Simulation summary

| Compound | Symmetry | System | Method | Remark | Result |
|---|---|---|---|---|---|
| Pd2CaAsP3 | Imm2 | +2.4% biaxial strain in the (001) plane | PET-OMat-S (machine-learned potential) | without LO-TO splitting | highest-frequency Γ mode without LO–TO splitting 430 cm^-1 |
| AlMgBF8 | Cm | - | r²SCAN+D3(BJ) | - | V/N 12.5 Å3/atom |
| Mo3Cu | P2/m | - | DFT (r2SCAN) | - | density 9.857 g/cm^3; average distance from each atom to its closest neighbor 2.619 Å; cell length a 2.619 Å; unit-cell parameter b 4.412 Å; cell parameter along the c axis 5.200 Å; lattice angle β of the conventional cell 99.77 ° |
| Ta3NbW2C3 | P3m1 | - | DFT-PBEsol | - | enthalpy of formation -0.46 eV atom⁻¹ |